First-principles data

Task: estimate the DD-RSH-CAM result for an Ag substitutional on C (AgC) in 3C-SiC (space group F4̄3m).
Answer: distance between Ag and its nearest neighbor Si in the +3 charge state 2.33 angstrom, displacement of Ag from the lattice site in charge state +3 0.02 angstrom, distance between Ag and its nearest neighbor Si in the +2 charge state 2.31 angstrom, displacement of Ag from the lattice site in charge state +2 0.39 angstrom, distance between Ag and its nearest neighbor Si in the +1 charge state 2.32 angstrom and displacement of Ag from the lattice site in charge state +1 0.46 angstrom

Task: estimate the HSE06 result for an Ag substitutional on Si (AgSi) in GeSi₃ (space group P4̄m2) (ordered alloy, Wyckoff position 2g with 2 Si and 2 Ge neighbors at an average distance of 2.38 Å).
Answer: distance between Ag and its nearest neighbor Si in the +1 charge state 2.48 angstrom, displacement of Ag from the lattice site in charge state +1 0.07 angstrom, distance between Ag and its nearest neighbor Si in the 0 charge state 2.41 angstrom, displacement of Ag from the lattice site in charge state 0 0.17 angstrom, distance between Ag and its nearest neighbor Si in the -1 charge state 2.40 angstrom and displacement of Ag from the lattice site in charge state -1 0.12 angstrom

Task: estimate the HSE06 result for an Ag substitutional on Ge (AgGe) in zinc-blende GeSi.
Answer: distance between Ag and its nearest neighbor Si in the +1 charge state 2.41 angstrom, displacement of Ag from the lattice site in charge state +1 0.17 angstrom, distance between Ag and its nearest neighbor Si in the 0 charge state 2.39 angstrom, displacement of Ag from the lattice site in charge state 0 0.09 angstrom, distance between Ag and its nearest neighbor Si in the -1 charge state 2.37 angstrom and displacement of Ag from the lattice site in charge state -1 0.05 angstrom